GeSi (space group P-6m2, No. 187), +0.8% biaxial strain in the (0001) plane | MACE-MPA-0 (machine-learned potential) | energy relative to the unstrained cell: 1.549 meV/atom | mean in-plane stress, positive in tension: 1.397 GPa
Li7Cu2N3 (space group R-3m) | r2SCAN meta-GGA | formation energy: -0.4 eV/atom
ε-MoO₃, -0.8% uniaxial strain along [010] | r2SCAN+rVV10 | lowest optical phonon at the zone centre (negative if imaginary): 97.83 cm⁻¹
perovskite CrO₃Y | PBE+U | volume: 11 Å³/atom
AgCuInSn (space group Pm, No. 6), -2.4% biaxial strain in the (001) plane | DFT (PBEsol) | longest distance from In to its first shell of neighbours: 3.235 Å
Ba₄O₁₅PbSn₅ (space group P4/mmm, No. 123), +6.75% shear strain between [100] and [001] | DFT (PBE) | calculated band gap: 0.6 eV
MgZnSbI (space group P3m1), on the lattice of MgZnAsI | SevenNet-0 (machine-learned potential) | elastic constant C11: 40.20 GPa | elastic constant C12: 41.42 GPa | elastic constant C13: 35.86 GPa | elastic constant C33: 51.26 GPa | elastic constant C44: -5.54 GPa
Ti (space group P6/mmm) | r2SCAN meta-GGA (remark: without LO-TO splitting) | highest zone-center phonon: 235 cm-1
Ga₈NaZn (space group C2/m, No. 12) | PET-MAD-S 1.6 (machine-learned potential) | formation energy: 0.0 eV/atom
Ge₅N₈Si (space group Pm, No. 6), +1.5% biaxial strain in the (001) plane | DFT-LDA (remark: doubtful) | hole mass (harmonic mean over directions): 1.443 m_e | energy relative to the unstrained cell: 5.731 meV/atom
Mo₂ScV (space group P2/m, No. 10), +3% biaxial strain in the (010) plane, other dimensions held | DFT (PBEsol) | density of states within about 0.2 eV of the Fermi level: 1.058 states/eV per atom | mean Fermi velocity: 3.523 10⁵ m/s | energy relative to the unstrained cell: 30.15 meV/atom | mean in-plane stress, positive in tension: 9.420 GPa
BeCd₅S₃Se₃ (space group P3m1, No. 156) | DFT (PBEsol) | electron effective mass: 0.10 m_e